Computed values

At the ωB97X-D3(BJ) level, gaseous Mo(NtBu)2(NH2)2⁻ (doublet, anion of: diamidobis(tert-butylimido)molybdenum) shows a Hirshfeld partial charge on molybdenum of 0.66 e, a least positive Hirshfeld charge on one tert-butylimido ligand of -0.54 e, a most positive Hirshfeld charge on one tert-butylimido ligand of -0.49 e, a Hirshfeld q(NH2) per ligand of -0.32 e, a Hirshfeld spin population on the Mo atom of 0.83 and a lowest Hirshfeld spin population on one tert-butylimido ligand of 0.02.

At the ωB97X-D3(BJ) level, gaseous MoO(NMe2)2⁻ (doublet, anion of: bis(dimethylamido)oxomolybdenum) shows a Hirshfeld partial charge on molybdenum of 0.31 e, a Hirshfeld partial charge on oxygen of -0.51 e, a lowest Hirshfeld charge on a single dimethylamido ligand of -0.42 e, a highest Hirshfeld charge on an NMe2 ligand of -0.38 e, a Hirshfeld spin population on the Mo atom of 0.89 and a Hirshfeld spin population on the O atom of 0.00.

At the ωB97X-D3(BJ) level, gaseous MoOBr⁻ (triplet, anion of: bromooxomolybdenum) (remark: a ground state's spin is unsure) shows a Hirshfeld partial charge on molybdenum of -0.12 e, a Hirshfeld partial charge on oxygen of -0.47 e, a Hirshfeld partial charge on bromine of -0.42 e, a Hirshfeld spin population on the Mo atom of 2.00, a Hirshfeld spin population on the O atom of -0.04 and a Hirshfeld spin population on the Br atom of 0.05.

At the ωB97X-D3(BJ) level, gaseous Mo(NtBu)Br⁺ (triplet, cation of: bromo(tert-butylimido)molybdenum) shows a Hirshfeld partial charge on molybdenum of 0.89 e, a q_Hirshfeld(NtBu) of 0.17 e, a Hirshfeld partial charge on bromine of -0.06 e, a Hirshfeld spin population on the Mo atom of 2.05, a Hirshfeld spin population summed over the atoms of the tert-butylimido (NtBu) ligand of -0.16 and a Hirshfeld spin population on the Br atom of 0.11.

According to ωB97X-D3(BJ), gaseous MoF2Cl3⁺ (singlet, cation of: trichlorodifluoromolybdenum) has a Hirshfeld partial charge on molybdenum of 0.97 e, a Hirshfeld charge q(F) per atom of -0.14 e and a Hirshfeld charge q(Cl) per atom of 0.10 e.

At the ωB97X-D3(BJ) level, gaseous Mo(cod)(CO)4 (name: tetracarbonyl(1,5-cyclooctadiene)molybdenum) shows a Hirshfeld partial charge on molybdenum of 0.24 e, a Hirshfeld charge on the 1,5-cyclooctadiene ligand of 0.05 e, a minimum Hirshfeld charge on a single CO ligand of -0.11 e and a highest sum of the C and O Hirshfeld charges within one carbonyl ligand of -0.04 e.

At the ωB97X-D3(BJ) level, gaseous MoI4⁺ (doublet, cation of: molybdenum tetraiodide) shows a Hirshfeld partial charge on molybdenum of 0.41 e, a Hirshfeld charge q(I) per atom of 0.15 e, a Hirshfeld spin population on the Mo atom of 0.77 and a Hirshfeld spin density on each iodine atom of 0.06.

At the ωB97X-D3(BJ) level, gaseous Mo(iPr)Cl5⁻ (doublet, anion of: pentachloro(isopropyl)molybdenum) shows a Hirshfeld partial charge on molybdenum of 0.58 e, a sum of Hirshfeld atomic charges over the isopropyl group of -0.14 e, a least positive Hirshfeld partial charge among the chlorine atoms of -0.31 e, a highest Hirshfeld charge on any Cl atom of -0.24 e, a Hirshfeld spin population on the Mo atom of 0.84 and a Hirshfeld spin population on the isopropyl ligand of -0.03.

According to ωB97X-D3(BJ), gaseous MoHF2⁻ (quintet, anion of: difluorohydridomolybdenum) has a Hirshfeld partial charge on molybdenum of 0.16 e, a Hirshfeld partial charge on hydrogen of -0.23 e, a Hirshfeld charge q(F) per atom of -0.46 e, a Hirshfeld spin population on the Mo atom of 3.73, a Hirshfeld spin population on the H atom of 0.04 and a Hirshfeld spin density on each fluorine atom of 0.12.

According to ωB97X-D3(BJ), gaseous MoCl3(NCMe)2⁻ (quintet, in loosely held pieces, anion of: bis(acetonitrile)trichloromolybdenum) has a Hirshfeld partial charge on molybdenum of 0.28 e, a Hirshfeld charge q(Cl) per atom of -0.44 e, a Hirshfeld spin population on the Mo atom of 3.42 and a Hirshfeld spin density on each chlorine atom of 0.12.

According to ωB97X-D3(BJ), gaseous MoCl3(NH2)⁻ (quartet, anion of: amidotrichloromolybdenum) has a Hirshfeld partial charge on molybdenum of 0.43 e, a least positive Hirshfeld partial charge among the chlorine atoms of -0.43 e, a highest Hirshfeld charge on any Cl atom of -0.38 e, a stockholder (Hirshfeld) charge on the amido ligand of -0.20 e, a Hirshfeld spin population on the Mo atom of 2.57 and a lowest spin population on an individual chlorine atom from Hirshfeld analysis of 0.10.

According to ωB97X-D3(BJ), gaseous Mo(CO)5(CNMe) (name: pentacarbonyl(methyl isocyanide)molybdenum) has a Hirshfeld partial charge on molybdenum of 0.17 e, a minimum Hirshfeld charge on a single CO ligand of -0.09 e, a highest sum of the C and O Hirshfeld charges within one carbonyl ligand of -0.06 e and a Hirshfeld charge on the methyl isocyanide ligand of 0.14 e.

At the ωB97X-D3(BJ) level, gaseous Mo(MeCp)(CO) (name: carbonyl(methylcyclopentadienyl)molybdenum) (remark: a ground state's spin is unsure) shows a Hirshfeld partial charge on molybdenum of 0.40 e, a total Hirshfeld charge of the CH₃C₅H₄ fragment of -0.12 e, a charge on the carbonyl ligand from Hirshfeld population analysis of -0.27 e, a Hirshfeld spin population on the Mo atom of 0.92, an integrated Hirshfeld spin density on the methylcyclopentadienyl ligand of 0.12 and a Hirshfeld ρs(CO ligand) of -0.03.

According to ωB97X-D3(BJ), gaseous MoO⁻ (quartet, anion of: molybdenum monoxide) (remark: a ground state's spin is unsure) has a Hirshfeld partial charge on molybdenum of -0.50 e, a Hirshfeld partial charge on oxygen of -0.50 e, a Hirshfeld spin population on the Mo atom of 2.95 and a Hirshfeld spin population on the O atom of 0.05.

According to ωB97X-D3(BJ), gaseous Mo(CO)(NO)⁻ (singlet, anion of: carbonyl(nitrosyl)molybdenum) has a Hirshfeld partial charge on molybdenum of -0.20 e, a charge on the carbonyl ligand from Hirshfeld population analysis of -0.36 e and a Hirshfeld charge on the nitrosyl ligand of -0.44 e.

At the ωB97X-D3(BJ) level, gaseous MoCl(NMe2)⁻ (sextet, anion of: chloro(dimethylamido)molybdenum) (remark: a ground state's spin is unsure) shows a Hirshfeld partial charge on molybdenum of 0.06 e, a Hirshfeld partial charge on chlorine of -0.54 e, a net charge on the dimethylamino ligand from Hirshfeld population analysis of -0.53 e, a Hirshfeld spin population on the Mo atom of 4.60, a Hirshfeld spin population on the Cl atom of 0.15 and a Hirshfeld spin pop. on NMe2 of 0.25.

According to ωB97X-D3(BJ), gaseous MoHCl⁺ (sextet, rearranged, cation of: chlorohydridomolybdenum) has a Hirshfeld partial charge on molybdenum of 0.69 e, a Hirshfeld partial charge on hydrogen of 0.19 e, a Hirshfeld partial charge on chlorine of 0.11 e, a Hirshfeld spin population on the Mo atom of 4.89, a Hirshfeld spin population on the H atom of 0.01 and a Hirshfeld spin population on the Cl atom of 0.10.

At the ωB97X-D3(BJ) level, gaseous Mo(NtBu)H (name: (tert-butylimido)hydridomolybdenum) shows a Hirshfeld partial charge on molybdenum of 0.42 e, a q_Hirshfeld(NtBu) of -0.20 e, a Hirshfeld charge q of the H atom bonded only to the central Mo of -0.22 e, a Hirshfeld spin population on the Mo atom of 3.04, a Hirshfeld spin population summed over the atoms of the tert-butylimido (NtBu) ligand of -0.07 and an unpaired spin population on the terminal H of the central Mo from Hirshfeld analysis of 0.03.

At the ωB97X-D3(BJ) level, gaseous MoO2Cl(OiPr) (name: chloro(isopropoxo)dioxomolybdenum) shows a Hirshfeld partial charge on molybdenum of 0.93 e, a Hirshfeld charge on each terminal O atom bonded to the central Mo of -0.34 e, a Hirshfeld partial charge on chlorine of -0.19 e and a Hirshfeld charge q(OiPr) of -0.06 e.

At the ωB97X-D3(BJ) level, gaseous Mo(PF3)4⁻ (doublet, anion of: tetrakis(trifluorophosphine)molybdenum) shows a Hirshfeld partial charge on molybdenum of -0.06 e, a least positive Hirshfeld charge on one trifluorophosphine ligand of -0.27 e, a most positive Hirshfeld charge on one trifluorophosphine ligand of -0.22 e, a Hirshfeld spin population on the Mo atom of 0.54, a lowest Hirshfeld spin population on one trifluorophosphine ligand of 0.00 and a highest Hirshfeld spin population on one trifluorophosphine ligand of 0.21.

At the ωB97X-D3(BJ) level, gaseous Mo(CO)2(PH3) (name: dicarbonyl(phosphine)molybdenum) shows a Hirshfeld partial charge on molybdenum of 0.39 e, a net charge on each carbonyl ligand from Hirshfeld population analysis of -0.24 e and a Hirshfeld charge on PH3 of 0.09 e.

According to ωB97X-D3(BJ), gaseous Mo(C2Me2)(CO)4 (name: (2-butyne)tetracarbonylmolybdenum) has a Hirshfeld partial charge on molybdenum of 0.28 e, a Hirshfeld charge on the 2-butyne ligand of -0.06 e, a minimum Hirshfeld charge on a single CO ligand of -0.09 e and a highest sum of the C and O Hirshfeld charges within one carbonyl ligand of -0.02 e.

According to ωB97X-D3(BJ), gaseous Mo(CO)5(PF3)⁺ (doublet, cation of: pentacarbonyl(trifluorophosphine)molybdenum) has a Hirshfeld partial charge on molybdenum of 0.27 e, a net charge on each carbonyl ligand from Hirshfeld population analysis of 0.11 e, a Hirshfeld charge on the PF3 ligand of 0.19 e, a Hirshfeld spin population on the Mo atom of 0.69, a spin population per CO ligand (Hirshfeld) of 0.06 and a Hirshfeld spin population on the trifluorophosphine ligand of 0.04.

At the ωB97X-D3(BJ) level, gaseous MoBr2 (name: molybdenum dibromide) shows a Hirshfeld partial charge on molybdenum of 0.45 e, a Hirshfeld charge q(Br) per atom of -0.23 e, a Hirshfeld spin population on the Mo atom of 3.75 and a Hirshfeld spin density on each bromine atom of 0.12.

At the ωB97X-D3(BJ) level, gaseous MoMeCl⁻ (sextet, anion of: chloro(methyl)molybdenum) shows a Hirshfeld partial charge on molybdenum of 0.02 e, a Hirshfeld charge of the methyl ligand of -0.48 e, a Hirshfeld partial charge on chlorine of -0.54 e, a Hirshfeld spin population on the Mo atom of 4.71, a methyl Hirshfeld spin population of 0.16 and a Hirshfeld spin population on the Cl atom of 0.14.

At the ωB97X-D3(BJ) level, gaseous MoMe(CO)2 (name: dicarbonyl(methyl)molybdenum) shows a Hirshfeld partial charge on molybdenum of 0.52 e, a Hirshfeld charge of the methyl ligand of -0.18 e, a net charge on each carbonyl ligand from Hirshfeld population analysis of -0.17 e, a Hirshfeld spin population on the Mo atom of 0.78, a methyl Hirshfeld spin population of 0.04 and a spin population per CO ligand (Hirshfeld) of 0.09.

According to ωB97X-D3(BJ), gaseous Mo(NtBu)(NMe2)2⁻ (doublet, anion of: (tert-butylimido)bis(dimethylamido)molybdenum) has a Hirshfeld partial charge on molybdenum of 0.33 e, a q_Hirshfeld(NtBu) of -0.52 e, a charge per NMe2 ligand (Hirshfeld) of -0.40 e, a Hirshfeld spin population on the Mo atom of 0.93, a Hirshfeld spin population summed over the atoms of the tert-butylimido (NtBu) ligand of -0.03 and a ρ_spin(Hirshfeld) per NMe₂ ligand of 0.05.

At the ωB97X-D3(BJ) level, gaseous MoMeF3 (name: trifluoro(methyl)molybdenum) shows a Hirshfeld partial charge on molybdenum of 0.88 e, a Hirshfeld charge of the methyl ligand of -0.10 e, a Hirshfeld charge q(F) per atom of -0.26 e, a Hirshfeld spin population on the Mo atom of 1.68, a methyl Hirshfeld spin population of 0.07 and a Hirshfeld spin density on each fluorine atom of 0.08.

At the ωB97X-D3(BJ) level, gaseous MoO2(OiPr)⁻ (singlet, anion of: isopropoxodioxomolybdenum) shows a Hirshfeld partial charge on molybdenum of 0.39 e, a Hirshfeld charge on each terminal O atom bonded to the central Mo of -0.52 e and a Hirshfeld charge q(OiPr) of -0.35 e.

At the ωB97X-D3(BJ) level, gaseous MoCp(OH)2⁻ (triplet, anion of: (cyclopentadienyl)dihydroxomolybdenum) shows a Hirshfeld partial charge on molybdenum of 0.34 e, a Hirshfeld fragment charge of Cp of -0.57 e, a min. Hirshfeld charge, single OH ligand of -0.40 e, a maximum Hirshfeld charge among the hydroxo ligands of -0.37 e, a Hirshfeld spin population on the Mo atom of 1.57 and a Hirshfeld spin population of the cyclopentadienyl (Cp) group of 0.24.

According to ωB97X-D3(BJ), gaseous MoO(OMe) (name: methoxooxomolybdenum) has a Hirshfeld partial charge on molybdenum of 0.60 e, a Hirshfeld charge q of the O atom bonded only to the central Mo of -0.40 e, a Hirshfeld charge of the OMe group of -0.20 e, a Hirshfeld spin population on the Mo atom of 2.91, an unpaired spin population on the terminal O of the central Mo from Hirshfeld analysis of 0.03 and a Hirshfeld spin pop. on OMe of 0.06.

According to ωB97X-D3(BJ), gaseous MoO(OMe)⁺ (triplet, cation of: methoxooxomolybdenum) has a Hirshfeld partial charge on molybdenum of 1.21 e, a Hirshfeld charge q of the O atom bonded only to the central Mo of -0.23 e, a Hirshfeld charge of the OMe group of 0.02 e, a Hirshfeld spin population on the Mo atom of 1.92, an unpaired spin population on the terminal O of the central Mo from Hirshfeld analysis of -0.03 and a Hirshfeld spin pop. on OMe of 0.11.